Calculations on Be on Ga's site next to a vacancy of Ga in wurtzite GaN (P63mc) (charge -2, spin 1, about C1 symmetry, nucleus: Ga with 4 N at 1.92 to 1.95 Å, 3.94 Å from the atom with the most spin) with PBEsol on HSE06 geometries yield a quadrupole coupling eQVzz/h of ⁶⁹Ga of -10.5 MHz and a net spin on the atom (in its Voronoi cell) of 0.001 electrons.
With PBEsol on HSE06 geometries, we obtain for a pair made of a Zn-for-Ga substitution and a Cl-for-O substitution (Zn_Ga–Cl_O) in β-Ga2O3 (charge +1, spin 1/2, on the Ga site with 4 O at a mean 1.84 Å and the O site with 3 Ga at a mean 1.91 Å, about C1 symmetry, nucleus: Ga with 6 O at 1.92 to 2.08 Å, 2.01 Å from the atom with the most spin) a quadrupole coupling eQVzz/h of ⁶⁹Ga of 10.3 MHz and a net spin on the atom (in its Voronoi cell) of -0.004 electrons.